When HF on the (0001) face of low-quartz SiO2 bearing 9.7 geminal silanol groups per nm² (adsorbed without dissociation, 0.70/nm²) is calculated with RPA@PBEsol//r2SCAN+rVV10 (remark: not checked against measurements), the adsorption energy (negative if bound) is -0.38 eV.